The etch step (*O)3SiF + FNO(g) → (*O)2SiF2 + *ONO (FNO breaking the Si-O back bond) on α-cristobalite SiO2(101) surface with a coverage of 4.9 F/nm² (A_cell = 1.63 nm²) was studied in r2SCAN+rVV10, where its Si–F distance of the newly created bond at the product geometry equals 1.57 Å and its O–N distance of the newly created bond at the product geometry equals 1.68 Å.

Within r2SCAN+rVV10, the etch step (*Si)2(*SiH)SiF + HF(g) → (*Si)(*SiH)SiF2 + *SiH (HF breaking the Si-Si back bond) on mono-H-terminated Si(100)-(2×1) (one H bonded to each dimer atom) (1.18 nm² slab cell) is found to have an equilibrium length of the newly formed Si-F bond in the optimized product structure of 1.60 Å and an equilibrium length of the newly formed Si-H bond in the optimized product structure of 1.49 Å.